Simulation summary

β-phase Si3N4(0001) with surface group densities of 6.0 nm⁻² (NH2) and 6.0 nm⁻² (NH), reaction N-H* + Hf(OMe)4 → N-Hf(OMe)3* + MeOH (first ligand exchange), lateral cell area of 1.50 nm² / r2SCAN+rVV10 (remark: not checked against measurements) / adsorption energy before reaction (negative if bound) -1.24 eV / reaction energy (from the separated reactants to the separated products) 0.13 eV / reaction energy (from the separated reactants to the separated products, at the best site found) -0.45 eV / reaction energy (from the separated reactants to the adsorbed products, before desorption) -0.74 eV / desorption energy of the gaseous product 0.87 eV
H-terminated Si(100)-(2×1) with one H per dimer atom, reaction Si-H* + MoCl5 → Si-MoCl4* + HCl (ligand exchange on a hydrogen-ended surface), lateral cell area of 1.18 nm² / HSE06-D3(BJ)//r2SCAN+rVV10 with a ωB97M-V cluster correction (remark: not checked against measurements) / adsorption energy before reaction (negative if bound) -0.86 eV / reaction energy (from the separated reactants to the separated products) -0.72 eV / reaction energy (from the separated reactants to the adsorbed products, before desorption) -0.98 eV / desorption energy of the gaseous product 0.26 eV